Computed values

With PBE+D3(BJ), we obtain for an atomically thin sheet of hafnium selenide HfSe2 (P63/mmc, no. 194) (2 layers) an energy of cleavage of 0.43 J m-2.

Calculations on a thin film exposing the (11-20) face of ordered Sc0.5Al0.5N (about 8 Å thick ({110} on the underlying cubic axes), with Ga for the outermost Al) with DFT (PBE) yield an ionization potential (IP) of 3.72 eV.